Simulation summary

C14H17N5O (P-1); r2SCAN+rVV10; nearest-neighbour bond length d(C–H): 1.08 Å; minimum N–N interatomic distance: 1.30 Å; nearest-neighbour bond length d(C–N): 1.32 Å; nearest-neighbour bond length d(O–N): 1.37 Å
Ba4Au2Zn (Cm); r2SCAN; nearest-neighbour bond length d(Au–Zn): 2.99 Å; nearest-neighbour bond length d(Ba–Au): 3.31 Å; nearest-neighbour bond length d(Ba–Zn): 3.31 Å; minimum Au–Au interatomic distance: 3.33 Å
CsRbPdH2 (R3m); r2SCAN+rVV10; nearest-neighbour bond length d(Pd–H): 1.66 Å; nearest-neighbour bond length d(Rb–H): 2.84 Å; nearest-neighbour bond length d(Cs–H): 3.00 Å
rhombohedral Mn<sub>7</sub>F<sub>16</sub> (R-3); r2SCAN+U; nearest-neighbour bond length d(Mn–F): 1.85 Å
tetragonal FeRuO<sub>4</sub> (I4<sub>1</sub>md); r2SCAN+U; nearest-neighbour bond length d(Ru–O): 1.91 Å; nearest-neighbour bond length d(Fe–O): 1.95 Å
orthorhombic Ti<sub>5</sub>MoIr<sub>6</sub> (Immm); r2SCAN; nearest-neighbour bond length d(Ti–Ir): 2.57 Å; nearest-neighbour bond length d(Ti–Mo): 2.68 Å
monoclinic silver metavanadate (P2<sub>1</sub>/m); r2SCAN; nearest-neighbour bond length d(V–O): 1.62 Å; nearest-neighbour bond length d(Ag–O): 2.16 Å
rhombohedral Zn<sub>4</sub>Ga (R-3m); r2SCAN; minimum Zn–Zn interatomic distance: 2.65 Å; nearest-neighbour bond length d(Zn–Ga): 2.72 Å
orthorhombic Zr<sub>2</sub>Ti (Pnma); r2SCAN; nearest-neighbour bond length d(Zr–Ti): 2.87 Å
triclinic C<sub>39</sub>H<sub>32</sub>CuIOP<sub>2</sub> (P1); r2SCAN+rVV10; nearest-neighbour bond length d(H–C): 1.08 Å; nearest-neighbour bond length d(C–O): 1.37 Å; minimum C–C interatomic distance: 1.39 Å; nearest-neighbour bond length d(C–P): 1.81 Å; nearest-neighbour bond length d(Cu–P): 2.21 Å; nearest-neighbour bond length d(Cu–I): 2.51 Å
monoclinic Ba<sub>2</sub>Ca<sub>3</sub>Bi<sub>4</sub> (P2<sub>1</sub>/c); r2SCAN+rVV10; nearest-neighbour bond length d(Ca–Bi): 3.09 Å; minimum Bi–Bi interatomic distance: 3.17 Å; nearest-neighbour bond length d(Ba–Bi): 3.43 Å
SrNi9Zn4 (I4/mcm); r2SCAN; minimum Ni–Ni interatomic distance: 2.38 Å; nearest-neighbour bond length d(Ni–Zn): 2.43 Å; nearest-neighbour bond length d(Sr–Zn): 3.28 Å
rhombohedral SrCa<sub>2</sub>LaAg<sub>4</sub> (R-3m); r2SCAN; nearest-neighbour bond length d(La–Ag): 3.19 Å; nearest-neighbour bond length d(Ca–Ag): 3.21 Å; nearest-neighbour bond length d(Sr–Ag): 3.29 Å
Chevrel-phase MgMo3Se4 (P-1); r2SCAN; nearest-neighbour bond length d(Mg–Se): 2.54 Å; nearest-neighbour bond length d(Mo–Se): 2.56 Å; minimum Mo–Mo interatomic distance: 2.59 Å
monoclinic RbNaHfS<sub>3</sub> (C2/c); r2SCAN+rVV10; nearest-neighbour bond length d(Hf–S): 2.34 Å; nearest-neighbour bond length d(Na–S): 2.70 Å; nearest-neighbour bond length d(Rb–S): 3.41 Å
rhombohedral Cs<sub>2</sub>Rb<sub>2</sub>BeSb<sub>2</sub> (R-3m); r2SCAN+rVV10; nearest-neighbour bond length d(Be–Sb): 2.27 Å; nearest-neighbour bond length d(Rb–Be): 3.71 Å; nearest-neighbour bond length d(Cs–Sb): 3.86 Å
Y5HfSb6 (C2/m); r2SCAN+rVV10; nearest-neighbour bond length d(Hf–Sb): 2.95 Å; nearest-neighbour bond length d(Y–Sb): 3.05 Å
rhombohedral Ti<sub>4</sub>V<sub>2</sub>Mo (R-3m); r2SCAN; minimum V–V interatomic distance: 2.67 Å; nearest-neighbour bond length d(Ti–Mo): 2.68 Å; nearest-neighbour bond length d(Ti–V): 2.68 Å
orthorhombic Ca<sub>6</sub>PtAg (Amm2); r2SCAN; nearest-neighbour bond length d(Ca–Pt): 2.93 Å; nearest-neighbour bond length d(Ca–Ag): 3.12 Å
monoclinic Cs<sub>2</sub>SiTeSe<sub>2</sub> (C2/m); r2SCAN+rVV10; nearest-neighbour bond length d(Si–Se): 2.22 Å; nearest-neighbour bond length d(Si–Te): 2.46 Å; nearest-neighbour bond length d(Cs–Se): 3.54 Å
orthorhombic Ba<sub>3</sub>AuBi<sub>3</sub> (Imm2); r2SCAN+rVV10; nearest-neighbour bond length d(Au–Bi): 2.77 Å; minimum Bi–Bi interatomic distance: 3.23 Å; nearest-neighbour bond length d(Ba–Au): 3.40 Å; nearest-neighbour bond length d(Ba–Bi): 3.52 Å
orthorhombic Y<sub>2</sub>Pt<sub>2</sub>Cu (Immm); r2SCAN; nearest-neighbour bond length d(Pt–Cu): 2.60 Å; nearest-neighbour bond length d(Y–Pt): 2.89 Å
cubic Sr<sub>4</sub>ZnFe<sub>3</sub>O<sub>12</sub> (Im-3m); r2SCAN+U; nearest-neighbour bond length d(Fe–O): 1.83 Å; nearest-neighbour bond length d(Zn–O): 2.03 Å; nearest-neighbour bond length d(Sr–O): 2.73 Å
Rh5GeSi2 (Pbam); r2SCAN; nearest-neighbour bond length d(Rh–Si): 2.31 Å; nearest-neighbour bond length d(Rh–Ge): 2.40 Å
Hf6CuSb2 (P-62m); r2SCAN; nearest-neighbour bond length d(Hf–Cu): 2.61 Å; nearest-neighbour bond length d(Hf–Sb): 2.95 Å
orthorhombic CsMnPO<sub>3</sub>F<sub>3</sub> (C222<sub>1</sub>); r2SCAN+U; nearest-neighbour bond length d(P–O): 1.50 Å; nearest-neighbour bond length d(P–F): 1.56 Å; nearest-neighbour bond length d(Mn–F): 1.80 Å; nearest-neighbour bond length d(Cs–O): 3.03 Å; nearest-neighbour bond length d(Cs–F): 3.11 Å
monoclinic La<sub>4</sub>Co<sub>2</sub>Cd<sub>3</sub> (P2/m); r2SCAN; minimum Co–Co interatomic distance: 2.36 Å; nearest-neighbour bond length d(La–Co): 2.87 Å; minimum Cd–Cd interatomic distance: 3.06 Å; nearest-neighbour bond length d(Co–Cd): 3.12 Å
cubic MnCoRhSi (F-43m); r2SCAN; nearest-neighbour bond length d(Co–Si): 2.51 Å; nearest-neighbour bond length d(Mn–Co): 2.51 Å; nearest-neighbour bond length d(Mn–Rh): 2.51 Å
orthorhombic potassium silver carbonate (Pcca); r2SCAN; nearest-neighbour bond length d(C–O): 1.27 Å; nearest-neighbour bond length d(Ag–O): 2.09 Å; nearest-neighbour bond length d(K–O): 2.68 Å
rhombohedral CaScZn<sub>17</sub> (R3m); r2SCAN; minimum Zn–Zn interatomic distance: 2.51 Å; nearest-neighbour bond length d(Sc–Zn): 2.98 Å; nearest-neighbour bond length d(Ca–Zn): 3.11 Å
rhombohedral Fe<sub>3</sub>S<sub>8</sub> (R-3); r2SCAN; minimum S–S interatomic distance: 2.07 Å; nearest-neighbour bond length d(Fe–S): 2.25 Å
monoclinic CuAgSn<sub>4</sub> (C2/c); r2SCAN; minimum Cu–Cu interatomic distance: 2.62 Å; nearest-neighbour bond length d(Cu–Sn): 2.78 Å; nearest-neighbour bond length d(Ag–Sn): 2.84 Å